Simulation summary

Ti5TaSb2 (space group P-4m2, tetragonal), -2% axial strain in the [001] direction
functional: GGA-PBEsol
strain energy: 4.169 meV/atom
uniaxial stress σ (positive in tension): -3.992 GPa

PuGe2 (space group C2/c, monoclinic), +1.5% axial strain in the [001] direction
functional: MACE-MPA-0 (machine-learned potential)
strain energy: 0.632 meV/atom
uniaxial stress σ (positive in tension): 0.526 GPa

Hg3GeO4 (space group P1, triclinic), ε_biax = +1.5% in the (100) plane
functional: r²SCAN+D3(BJ)
strain energy: 2.003 meV/atom
mean biaxial stress (tension positive): 1.449 GPa

SrCaZnP2 (space group Cmc2_1, orthorhombic), -3% (001) biaxial strain, out-of-plane dimension fixed
functional: GGA-PBEsol
strain energy: 22.15 meV/atom
mean biaxial stress (tension positive): -5.447 GPa

Fe2Pd3Pt2Ni (space group Amm2, orthorhombic), -1.5% axial strain in the [010] direction
functional: EAM (force field)
strain energy: 1.526 meV/atom
uniaxial stress σ (positive in tension): -2.465 GPa

WTi2S2Se4 (space group P3m1, trigonal), ε_biax = -3% in the (0001) plane
functional: r²SCAN+D3(BJ)
strain energy: 27.29 meV/atom
mean biaxial stress (tension positive): -7.090 GPa

CaRh3Ge2 (space group P6/mmm, hexagonal), -2% axial strain in the [0001] direction
functional: OFR2
strain energy: 6.382 meV/atom
uniaxial stress σ (positive in tension): -4.987 GPa

YSc4N5 (space group R-3m, rhombohedral), +1% axial strain in the [1-100] direction
functional: r2SCAN meta-GGA
strain energy: 1.215 meV/atom
uniaxial stress σ (positive in tension): 3.529 GPa